First-principles data

[r²SCAN] rhombohedral K2Ca(SO4)2 [R-3m, No. 166]: mean electron mass = 0.73 electron masses
[r2SCAN+rVV10] LiEuPSe4 [Ama2]: mean electron mass = 0.90 electron masses
[r2SCAN+U] HgCoPu2O8 [Cmmm]: mean electron mass = 4.20 electron masses
[r2SCAN+rVV10] triclinic C5H5N2NaO4 [P-1, No. 2]: mean electron mass = 8.20 electron masses
[r2SCAN+U] orthorhombic BaLa3Ni2O8 [Amm2, No. 38]: mean electron mass = 0.49 electron masses
[r2SCAN+U] double perovskite Ba2MnMoO6 [Fm-3m, No. 225]: mean electron mass = 1.80 electron masses
[r²SCAN] NaAgCl2 [R-3m]: mean electron mass = 0.38 electron masses
[r2SCAN+U] trigonal AgNiInF6 [P-31c, No. 163]: mean electron mass = 0.52 electron masses
[r2SCAN+U+rVV10] VF4 [C2/m]: mean electron mass = 24.00 electron masses
[r2SCAN+rVV10] monoclinic NbS3 [P21/c, No. 14]: mean electron mass = 0.62 electron masses
[r2SCAN+U] NaZnMoF6 [P-31c]: mean electron mass = 0.64 electron masses
[r2SCAN+rVV10] triclinic C16H15FO4 [P-1, No. 2]: mean electron mass = 10.00 electron masses
[r2SCAN+U] monoclinic CaNi2O4 [C2/c, No. 15]: mean electron mass = 3.30 electron masses
[r2SCAN+rVV10] monoclinic Ba2Ca3Sb4 [P21/c, No. 14]: mean electron mass = 2.90 electron masses
[r2SCAN+rVV10] trigonal RbMgAlCl6 [P-31c, No. 163]: mean electron mass = 0.52 electron masses
[r2SCAN+rVV10] monoclinic BiNiIn2S6 [P21/m, No. 11]: mean electron mass = 1.10 electron masses
[r2SCAN+rVV10] tetragonal BiAlTeCl4 [I-4, No. 82]: mean electron mass = 2.30 electron masses
[r2SCAN+rVV10] triclinic C28H22Br4O4 [P-1, No. 2]: mean electron mass = 1.60 electron masses
[r²SCAN] orthorhombic Cd2UOsO8 [Cmmm, No. 65]: mean electron mass = 2.80 electron masses
[r²SCAN] ullmannite-type BiIrS: mean electron mass = 0.46 electron masses
[r2SCAN+rVV10] monoclinic C10H14N8O4S2 [P21/c, No. 14]: mean electron mass = 4.50 electron masses
[r2SCAN+rVV10] Al3AsSe3 [Cm]: mean electron mass = 0.38 electron masses
[r²SCAN] CsTl(SO4)2 [R-3]: mean electron mass = 1.90 electron masses
[r2SCAN+rVV10] monoclinic C16H12N8PdPtS4 [C2/m, No. 12]: mean electron mass = 7.60 electron masses
[r2SCAN+rVV10] orthorhombic NaScCl4 [Pbcn, No. 60]: mean electron mass = 8.40 electron masses
[r2SCAN+rVV10] PdSe2S4Br2 [P-1]: mean electron mass = 1.30 electron masses
[r2SCAN+U] trigonal MnSnTeO6 [P321, No. 150]: mean electron mass = 0.32 electron masses
[r2SCAN+rVV10] monoclinic Tl2HgAuCl6 [C2/m, No. 12]: mean electron mass = 5.30 electron masses
[r2SCAN+rVV10] Rb2NaInAs2 [Ibam]: mean electron mass = 0.16 electron masses
[r²SCAN] cubic CaTiF6 [Fm-3m, No. 225]: mean electron mass = 7.80 electron masses
[r²SCAN] monoclinic Ca2ZnRhO6 [P21/c, No. 14]: mean electron mass = 2.30 electron masses
[r2SCAN+rVV10] monoclinic Ba2N2Te [C2/c, No. 15]: mean electron mass = 1.10 electron masses